Q: What does r2SCAN shifted to the HSE06 gap give for K4Na2Pd(HIO6)2·8H2O (P-1)?
A: The 589 nm refractive index along an indicatrix axis inclined at 36° to b is 1.61, the refractive index at 589 nm for light polarized at 24° to a is 1.63 and the refractive index at 32° from [001] at a wavelength of 589 nm is 1.72.

Task: estimate the r2SCAN result for NiLuGe2 (Immm).
Answer: bulk modulus K 117 GPa

Q: What does r2SCAN+rVV10 give for HgAgSBr (Pmma)?
A: The mh* along b is 1.1 m_e, the c-axis hole effective mass is 2.3 m_e and the mh* (∥ a) is 2.7 m_e.

Q: What does r2SCAN+rVV10 give for ZrCu2Te3 (P21/m)?
A: The solar-weighted absorptance of an optically thick sample is 63 %, the T_lum (film thickness 10 nm) is 34 %, the hyperbolic window width is 0.00 eV and the interband ε2 averaged over 800–2500 nm is 5.3.

Q: What does r2SCAN give for Al9Co4Zr11 (Cmmm)?
A: The E_form is -0.48 eV/atom.

Task: estimate the HSE06 result for Au2CsAs (Cmcm).
Answer: computed min. direct gap 1.67 eV, computed band gap in the presence of spin-orbit coupling 1.51 eV and computed min. direct gap (incl. SOC) 1.70 eV

Q: What does r2SCAN give for YMgAgIn (F-43m)?
A: The spectral position of the reflectivity minimum is 570 nm and the dip reflectance is 45 %.

Task: estimate the r2SCAN+U+rVV10 result for CsAgMoCl6 (P312).
Answer: minimum molybdenum–chlorine bond distance d_min 2.41 angstrom, minimum silver–chlorine bond distance d_min 2.72 angstrom and minimum cesium–chlorine bond distance d_min 3.41 angstrom